Simulation summary

With DFT (r2SCAN), we obtain for PtNiAl2 (P4/mmm) a bulk resistivity × MFP, basal plane of 8.266 10⁻¹⁶ Ω m², a (ρλ)_c of 8.677 10⁻¹⁶ Ω m² and an E − E(Fm-3m) of 22.91 meV per atom.

Calculations on TaNbMo3 (I4mm) with DFT (PBEsol) yield a bulk resistivity × MFP, basal plane of 7.291 10⁻¹⁶ Ω m², a Poisson's ratio (Voigt–Reuss–Hill average) of 0.320, a longitudinal sound velocity v$_{l}$ (polycrystalline) of 5.743 km/s, a polycrystalline transverse sound velocity of 2.955 km/s and a θ$_{D}$ from elastic constants of 390.0 K.

With DFT (PBEsol), we obtain for SnAlZr$_{4}$ (#97) a bulk resistivity × MFP, basal plane of 15.54 10⁻¹⁶ Ω m², a (ρλ)_c of 15.88 10⁻¹⁶ Ω m², a Poisson's ratio (Voigt–Reuss–Hill average) of 0.258, a longitudinal sound velocity v$_{l}$ (polycrystalline) of 5.417 km/s, a polycrystalline transverse sound velocity of 3.094 km/s and a θ$_{D}$ from elastic constants of 369.4 K.

With DFT (r2SCAN), we obtain for Ba2LaAu (P4/mmm) a bulk resistivity × MFP, basal plane of 14.08 10⁻¹⁶ Ω m² and a (ρλ)_c of 17.73 10⁻¹⁶ Ω m².

Calculations on ScZrN2 (R-3m) with DFT (r2SCAN) yield a bulk resistivity × MFP, basal plane of 10.33 10⁻¹⁶ Ω m² and a (ρλ)_c of 10.64 10⁻¹⁶ Ω m².

With DFT (PBEsol), we obtain for Ta (Im-3m) (+2% uniaxial strain along [001], other dimensions held) a bulk resistivity × MFP, basal plane of 4.162 10⁻¹⁶ Ω m², a (ρλ)_c of 4.369 10⁻¹⁶ Ω m², an E$_{strained}$ − E$_{unstrained}$ of 6.136 meV per atom and a stress along the uniaxial loading direction (positive for tension) of 5.271 GPa.

With DFT (PBEsol), we obtain for gallium(III) arsenide (#107) a bulk resistivity × MFP, basal plane of 8.391 10⁻¹⁶ Ω m² and a (ρλ)_c of 23.11 10⁻¹⁶ Ω m².

With DFT (r2SCAN), we obtain for GaPt$_{2}$Si (#123) a bulk resistivity × MFP, basal plane of 9.603 10⁻¹⁶ Ω m² and a (ρλ)_c of 11.92 10⁻¹⁶ Ω m².

Calculations on Al$_{2}$CuAgTi$_{2}$ (#187) with DFT (PBEsol) yield a bulk resistivity × MFP, basal plane of 26.30 10⁻¹⁶ Ω m², a (ρλ)_c of 4.721 10⁻¹⁶ Ω m², a Poisson's ratio (Voigt–Reuss–Hill average) of 0.282, a longitudinal sound velocity v$_{l}$ (polycrystalline) of 6.046 km/s, a polycrystalline transverse sound velocity of 3.330 km/s and a θ$_{D}$ from elastic constants of 445.3 K.

With DFT (PBEsol), we obtain for Ta2CuCS2 (P3m1) a bulk resistivity × MFP, basal plane of 13.66 10⁻¹⁶ Ω m², a (ρλ)_c of 82.16 10⁻¹⁶ Ω m², a Poisson's ratio (Voigt–Reuss–Hill average) of 0.308, a longitudinal sound velocity v$_{l}$ (polycrystalline) of 5.393 km/s, a polycrystalline transverse sound velocity of 2.840 km/s and a θ$_{D}$ from elastic constants of 390.2 K.

Calculations on ZrPtIn (P63/mmc) with DFT (PBEsol) yield a bulk resistivity × MFP, basal plane of 18.97 10⁻¹⁶ Ω m², a (ρλ)_c of 9.529 10⁻¹⁶ Ω m², a Poisson's ratio (Voigt–Reuss–Hill average) of 0.374, a longitudinal sound velocity v$_{l}$ (polycrystalline) of 4.171 km/s, a polycrystalline transverse sound velocity of 1.870 km/s and a θ$_{D}$ from elastic constants of 235.5 K.

Calculations on face-centered cubic platinum ((111) biaxial strain, ε = +2.25%) with r2SCAN+SOC yield a bulk resistivity × MFP, basal plane of 4.972 10⁻¹⁶ Ω m², a (ρλ)_c of 3.779 10⁻¹⁶ Ω m², an E$_{strained}$ − E$_{unstrained}$ of 13.07 meV per atom and a mean in-plane stress (negative in compression) of 6.018 GPa.

Calculations on iridium monoboride (#129) with DFT (PBEsol) yield a bulk resistivity × MFP, basal plane of 9.211 10⁻¹⁶ Ω m² and a (ρλ)_c of 21.59 10⁻¹⁶ Ω m².

With DFT (PBEsol), we obtain for Ag2Ni3As (R-3m) a bulk resistivity × MFP, basal plane of 12.59 10⁻¹⁶ Ω m², a (ρλ)_c of 11.10 10⁻¹⁶ Ω m², a Poisson's ratio (Voigt–Reuss–Hill average) of 0.341, a longitudinal sound velocity v$_{l}$ (polycrystalline) of 4.978 km/s, a polycrystalline transverse sound velocity of 2.443 km/s and a θ$_{D}$ from elastic constants of 345.8 K.

Calculations on Au$_{2}$ScBa (#123) with DFT (PBEsol) yield a bulk resistivity × MFP, basal plane of 12.36 10⁻¹⁶ Ω m² and a (ρλ)_c of 10.28 10⁻¹⁶ Ω m².

With DFT (r2SCAN), we obtain for PtAu2 (I4/mmm) a bulk resistivity × MFP, basal plane of 8.033 10⁻¹⁶ Ω m² and a (ρλ)_c of 11.31 10⁻¹⁶ Ω m².

Calculations on Al$_{2}$ZnCuLa (#119) with DFT (PBEsol) yield a bulk resistivity × MFP, basal plane of 13.72 10⁻¹⁶ Ω m², a (ρλ)_c of 11.46 10⁻¹⁶ Ω m² and a Poisson's ratio (Voigt–Reuss–Hill average) of 0.414.

Calculations on AlTa$_{4}$Ge (#97) with DFT (PBEsol) yield a bulk resistivity × MFP, basal plane of 21.33 10⁻¹⁶ Ω m², a (ρλ)_c of 8.740 10⁻¹⁶ Ω m², a Poisson's ratio (Voigt–Reuss–Hill average) of 0.267, a longitudinal sound velocity v$_{l}$ (polycrystalline) of 5.075 km/s, a polycrystalline transverse sound velocity of 2.863 km/s and a θ$_{D}$ from elastic constants of 371.7 K.

Calculations on ZnRuYSi$_{2}$ (#119) with DFT (PBEsol) yield a bulk resistivity × MFP, basal plane of 15.09 10⁻¹⁶ Ω m², a (ρλ)_c of 10.66 10⁻¹⁶ Ω m², a Poisson's ratio (Voigt–Reuss–Hill average) of 0.315, a longitudinal sound velocity v$_{l}$ (polycrystalline) of 5.814 km/s, a polycrystalline transverse sound velocity of 3.024 km/s and a θ$_{D}$ from elastic constants of 399.0 K.

With rMS-RPBEl, we obtain for kotulskite (palladium monotelluride) (#194) a bulk resistivity × MFP, basal plane of 11.63 10⁻¹⁶ Ω m² and a (ρλ)_c of 6.784 10⁻¹⁶ Ω m².

With DFT (PBEsol), we obtain for Al$_{2}$NiMo (#225) ((001) biaxial strain, ε = +1%) a bulk resistivity × MFP, basal plane of 7.043 10⁻¹⁶ Ω m², a (ρλ)_c of 6.955 10⁻¹⁶ Ω m² and a mean in-plane stress (negative in compression) of 2.016 GPa.

Calculations on molybdenum monoarsenide (#187) (ε_[0001] = -3%, uniaxial) with optB86b-vdW yield a bulk resistivity × MFP, basal plane of 13.60 10⁻¹⁶ Ω m², a (ρλ)_c of 9.960 10⁻¹⁶ Ω m², an E$_{strained}$ − E$_{unstrained}$ of 13.79 meV per atom and a stress along the uniaxial loading direction (positive for tension) of -9.135 GPa.

With DFT (PBEsol), we obtain for Mo$_{3}$TaTi$_{2}$ (#156) a bulk resistivity × MFP, basal plane of 8.171 10⁻¹⁶ Ω m², a (ρλ)_c of 7.527 10⁻¹⁶ Ω m², a Poisson's ratio (Voigt–Reuss–Hill average) of 0.365, a longitudinal sound velocity v$_{l}$ (polycrystalline) of 5.380 km/s, a polycrystalline transverse sound velocity of 2.478 km/s and a θ$_{D}$ from elastic constants of 331.3 K.

With DFT (PBEsol), we obtain for Mo$_{4}$TiTa (#164) a bulk resistivity × MFP, basal plane of 7.308 10⁻¹⁶ Ω m², a (ρλ)_c of 7.107 10⁻¹⁶ Ω m², a Poisson's ratio (Voigt–Reuss–Hill average) of 0.350, a longitudinal sound velocity v$_{l}$ (polycrystalline) of 5.598 km/s, a polycrystalline transverse sound velocity of 2.687 km/s and a θ$_{D}$ from elastic constants of 359.8 K.

Calculations on AlZr$_{2}$N (#166) (cell parameters taken from Ti$_{2}$AlN) with DFT (PBEsol) yield a bulk resistivity × MFP, basal plane of 14.82 10⁻¹⁶ Ω m² and a (ρλ)_c of 16.80 10⁻¹⁶ Ω m².

Calculations on LaZnGe2Si (I4mm) with DFT (PBEsol) yield a bulk resistivity × MFP, basal plane of 9.639 10⁻¹⁶ Ω m², a (ρλ)_c of 49.59 10⁻¹⁶ Ω m², a Poisson's ratio (Voigt–Reuss–Hill average) of 0.393, a longitudinal sound velocity v$_{l}$ (polycrystalline) of 4.085 km/s, a polycrystalline transverse sound velocity of 1.718 km/s and a θ$_{D}$ from elastic constants of 214.4 K.

Calculations on Cu$_{2}$RhIr (#99) with DFT (r2SCAN) yield a bulk resistivity × MFP, basal plane of 9.004 10⁻¹⁶ Ω m² and a (ρλ)_c of 11.25 10⁻¹⁶ Ω m².

Calculations on TaNbCuNi (P4mm) with DFT (PBEsol) yield a bulk resistivity × MFP, basal plane of 12.10 10⁻¹⁶ Ω m² and a (ρλ)_c of 21.34 10⁻¹⁶ Ω m².

Calculations on ZnAg$_{2}$Au (#139) (cell parameters taken from AuCu$_{2}$Zn) with DFT (PBEsol) yield a bulk resistivity × MFP, basal plane of 7.915 10⁻¹⁶ Ω m² and a (ρλ)_c of 7.039 10⁻¹⁶ Ω m².

Calculations on V$_{2}$Zr (#139) with DFT (r2SCAN) yield a bulk resistivity × MFP, basal plane of 7.542 10⁻¹⁶ Ω m² and a (ρλ)_c of 13.20 10⁻¹⁶ Ω m².

Calculations on AgPd (#187) with optB88-vdW yield a bulk resistivity × MFP, basal plane of 8.257 10⁻¹⁶ Ω m² and a (ρλ)_c of 13.29 10⁻¹⁶ Ω m².

Calculations on ordered ScTe$_{0.5}$S$_{0.5}$ (#166) with DFT (PBEsol) yield a bulk resistivity × MFP, basal plane of 24.76 10⁻¹⁶ Ω m², a Poisson's ratio (Voigt–Reuss–Hill average) of 0.270, a longitudinal sound velocity v$_{l}$ (polycrystalline) of 5.463 km/s, a polycrystalline transverse sound velocity of 3.068 km/s and a θ$_{D}$ from elastic constants of 371.6 K.